Crystal, Case, Functional, Remark, Result
H₃O⁺-assisted cleavage of the Si–N bond by HF in water for the Si(NH₂)₃-N(CH₃)₂ cluster model of SiCN, "3 extra explicit H2O, [preassociated etchant] = 1 M, associative mechanism", r²SCAN-D4/SMD//B3LYP-D4, "this method missed its lab check; the change with temperature is unreliable; probably overstates the barrier, as another protonated group would leave first; ωB97M-V's Si-N barriers are far below those from measured etch rates", log10 of the reaction rate per bond in 1/s from the Eyring equation at 80 °C with the preassociated etchant complex at 1 M 6.1
"SiH₂(GeH₃)–GeH₃ + H2O (aqueous Si–Ge cleavage assisted by HF, SiGe cluster model)", "microsolvated by 3 additional H2O, c(etchant) = 1 mol/L, direct path without an adduct", LC-ωPBE-D3(BJ)/SMD//B3LYP-D4, this method missed its lab check; the change with temperature is unreliable; ωB97M-V's barriers for Ge and SiGe are far above those from measured etch rates, common logarithm of the transition-state theory (TST) rate per bond per second in 1 molar etchant at 80 °C -8.7